Relaxed structures from a DFT study of the reaction Si3H8* → SiH3SiH2SiH2* + H* on Si-terminated IrSi(011) (axes b < a < c) precovered with 5.1 F per nm²

They can include metastable forms and reference structures, such as a clean host or a free molecule. Learned potentials proposed many of the starting structures, and made any amorphous part.

A slab (F8Ir48Si48), relaxed in rev-vdW-DF2 with the first 48 atoms held:
104
Lattice="13.176 0 0 -5.5698 11.9409 0 0 0 27.5" pbc="T T F"
Si 6.923 2.416 6
Si -0.296 2.818 6
Si 2.237 5.401 6
Si 8.194 5.803 6
Si -2.449 8.386 6
Si 3.507 8.788 6
Si 6.04 11.371 6
Si -1.179 11.774 6
Ir 0.398 0.6 6.788
Ir 4.62 2.107 6.788
Ir 8.888 3.585 6.788
Ir -0.066 5.092 6.788
Ir 4.201 6.571 6.788
Ir 8.423 8.078 6.788
Ir -0.485 9.556 6.788
Ir 3.737 11.063 6.788
Ir 6.696 0.194 7.05
Ir 10.963 1.672 7.05
Ir 2.009 3.179 7.05
Ir 6.277 4.657 7.05
Ir -2.677 6.164 7.05
Ir 1.59 7.643 7.05
Ir 5.812 9.15 7.05
Ir -3.096 10.628 7.05
Si 2.703 0.961 7.837
Si 8.66 1.364 7.837
Si 11.193 3.947 7.837
Si 3.973 4.349 7.837
Si 6.506 6.932 7.837
Si -0.713 7.334 7.837
Si 1.82 9.917 7.837
Si 7.777 10.319 7.837
Si 12.434 0.724 8.916
Si 5.215 1.126 8.916
Si 7.747 3.709 8.916
Si 0.528 4.111 8.916
Si 3.061 6.694 8.916
Si 9.018 7.096 8.916
Si -1.625 9.68 8.916
Si 4.331 10.082 8.916
Ir 10.131 0.415 9.704
Ir 1.222 1.894 9.704
Ir 5.444 3.401 9.704
Ir 9.712 4.879 9.704
Ir 0.758 6.386 9.704
Ir 5.025 7.864 9.704
Ir -3.929 9.371 9.704
Ir 0.339 10.849 9.704
Ir 7.506 1.5 9.879
Ir -1.372 2.958 9.879
Ir 2.82 4.485 9.879
Ir 7.117 5.944 9.879
Ir -1.867 7.47 9.879
Ir 2.431 8.929 9.879
Ir 6.623 10.455 9.879
Ir -2.255 11.914 9.879
Si 3.505 2.267 10.701
Si 9.504 2.642 10.701
Si -1.181 5.252 10.701
Si 4.817 5.627 10.701
Si 7.308 8.237 10.701
Si 0.131 8.613 10.701
Si 2.622 11.222 10.701
Si -4.555 11.598 10.701
Si 0.126 2.087 11.93
Si 6.083 2.489 11.93
Si 8.616 5.072 11.93
Si 1.396 5.474 11.93
Si 3.929 8.057 11.93
Si -3.29 8.46 11.931
Si -0.757 11.043 11.93
Si 5.199 11.444 11.93
Ir 6.85 0.259 12.481
Ir 10.956 1.839 12.481
Ir 2.163 3.244 12.481
Ir 6.27 4.824 12.481
Ir -2.523 6.229 12.481
Ir 1.583 7.81 12.481
Ir 5.966 9.214 12.481
Ir -3.103 10.795 12.481
Ir 4.159 1.307 12.713
Ir 8.357 2.829 12.713
Ir -0.527 4.292 12.713
Ir 3.67 5.814 12.713
Ir 7.962 7.277 12.713
Ir -1.016 8.8 12.713
Ir 3.276 10.262 12.713
Ir 7.473 11.785 12.712
Si 9.049 0.613 13.586
Si 1.858 0.997 13.586
Si 4.363 3.598 13.586
Si 10.348 3.982 13.586
Si -0.323 6.583 13.586
Si 5.661 6.968 13.586
Si 8.165 9.569 13.586
Si 0.975 9.953 13.586
F 9.213 0.587 15.183
F 1.765 1.134 15.182
F 4.526 3.572 15.183
F 10.255 4.119 15.183
F -0.16 6.557 15.182
F 5.569 7.105 15.183
F 8.328 9.543 15.182
F 0.883 10.089 15.183
